Computed values

Calculations on a Ga atom (bonded to 4 O; 3.40 Å from the defect) at interstitial H (charge +1; as a hydroxyl; nearest metals Ga at 2.5 Å, Zn at 2.5 Å, Ga at 2.7 Å, Ga at 3.4 Å and In at 3.4 Å) in amorphous InGaZnO4 (cooled at 270 K/ps) with r²SCAN (remark: not checked against measurements; a learned potential made the glass; without the cell's charged background, about 0.2 eV higher per unit of positive charge; with the core hole its sign may differ) yield an initial-state chemical shift of the Ga 1s binding energy from its mean in the defect-free film of 0.17 eV and a change in the atom's initial-state Ga 1s binding energy on introducing the defect of 0.10 eV. Calculations on a Ga atom (bonded to 5 O; 3.42 Å from the defect) at an O vacancy holding one H (charge -1; as H on metal; the missing O was bonded to 3 Ga; nearest metals Ga at 1.5 Å, Ga at 1.7 Å, Ga at 2.1 Å, Ga at 3.2 Å and Ga at 3.4 Å) in gallium zinc oxide (amorphous, 5 Ga per 1 Zn) with r²SCAN (remark: not checked against measurements; a learned potential made the glass; metals trap two of the electrons, and in HSE06 such forms are almost never as stable as charge +1; without the cell's charged background, about 0.2 eV higher per unit of positive charge; with the core hole its sign may differ) yield an initial-state chemical shift of the Ga 1s binding energy from its mean in the defect-free film of -0.18 eV and a change in the atom's initial-state Ga 1s binding energy on introducing the defect of -0.03 eV. Calculations on a Ga atom (bonded to 4 O; 2.28 Å from the defect) at an O vacancy (charge +2; the missing O was bonded to 3 Ga; nearest metals Ga at 2.0 Å, Ga at 2.2 Å, Ga at 2.3 Å, Ga at 3.2 Å and Ga at 3.9 Å) in indium gallium oxide (amorphous, 1 In per 5 Ga) with r²SCAN (remark: not checked against measurements; a learned potential made the glass; without the cell's charged background, about 0.2 eV higher per unit of positive charge; with the core hole its sign may differ) yield an initial-state chemical shift of the Ga 1s binding energy from its mean in the defect-free film of 0.42 eV and a change in the atom's initial-state Ga 1s binding energy on introducing the defect of 0.69 eV. With r²SCAN, we obtain for a Ga atom (bonded to 4 O; 3.78 Å from the defect) at an O vacancy holding one H (charge -1; as H on metal; the missing O was bonded to 2 In and 1 Ga; nearest metals In at 1.8 Å, In at 2.1 Å, Ga at 2.1 Å, In at 3.7 Å and Ga at 3.7 Å) in indium gallium oxide (amorphous, 1 In per 1 Ga) (remark: not checked against measurements; a learned potential made the glass; metals trap two of the electrons, and in HSE06 such forms are almost never as stable as charge +1; without the cell's charged background, about 0.2 eV higher per unit of positive charge; with the core hole its sign may differ) an initial-state chemical shift of the Ga 1s binding energy from its mean in the defect-free film of 0.36 eV and a change in the atom's initial-state Ga 1s binding energy on introducing the defect of 0.06 eV. Calculations on a Ga atom (bonded to 4 O; 3.86 Å from the defect) at an O vacancy holding two H (charge 0; as two H on metals; the missing O was bonded to 3 Ga; nearest metals Ga at 1.9 Å, Ga at 2.0 Å, Ga at 2.4 Å, Ga at 3.3 Å and Ga at 3.4 Å) in amorphous Ga-Zn oxide (Ga:Zn = 2:1) with r²SCAN (remark: not checked against measurements; a learned potential made the glass; with the core hole its sign may differ) yield an initial-state chemical shift of the Ga 1s binding energy from its mean in the defect-free film of 0.16 eV and a change in the atom's initial-state Ga 1s binding energy on introducing the defect of 0.13 eV. With r²SCAN, we obtain for a Ga atom (bonded to 4 O; 3.11 Å from the defect) at an O vacancy (charge +2; the missing O was bonded to 4 Zn; nearest metals Zn at 2.2 Å, Zn at 2.6 Å, Zn at 3.0 Å, Ga at 3.1 Å and Zn at 3.2 Å) in gallium zinc oxide (amorphous, 1 Ga per 2 Zn) (remark: not checked against measurements; a learned potential made the glass; without the cell's charged background, about 0.2 eV higher per unit of positive charge; with the core hole its sign may differ) an initial-state chemical shift of the Ga 1s binding energy from its mean in the defect-free film of 0.37 eV and a change in the atom's initial-state Ga 1s binding energy on introducing the defect of -0.04 eV. Calculations on a Ga atom (bonded to 4 O; to 5 O without the defect; 2.85 Å from the defect) at an O vacancy (charge 0; the missing O was bonded to 2 In and 1 Ga; nearest metals In at 1.6 Å, In at 1.8 Å, Ga at 2.8 Å, In at 3.2 Å and In at 3.9 Å) in amorphous oxide with a metal composition of In:Ga:Zn = 4:1:1 with r²SCAN (remark: not checked against measurements; a learned potential made the glass; includes a lasting rearrangement of the glass; with the core hole its sign may differ) yield an initial-state chemical shift of the Ga 1s binding energy from its mean in the defect-free film of 0.18 eV and a change in the atom's initial-state Ga 1s binding energy on introducing the defect of 0.34 eV. With r²SCAN, we obtain for a Ga atom (bonded to 5 O; 2.87 Å from the defect) at an O vacancy holding two H (charge +2; as one H on metal and a hydroxyl; the missing O was bonded to 1 In and 2 Ga; nearest metals Ga at 2.0 Å, In at 2.0 Å, Ga at 2.5 Å, Zn at 3.5 Å and Ga at 3.5 Å) in amorphous oxide with a metal composition of In:Ga:Zn = 2:3:1 (remark: not checked against measurements; a learned potential made the glass; without the cell's charged background, about 0.2 eV higher per unit of positive charge; with the core hole its sign may differ) an initial-state chemical shift of the Ga 1s binding energy from its mean in the defect-free film of -0.03 eV and a change in the atom's initial-state Ga 1s binding energy on introducing the defect of 0.31 eV.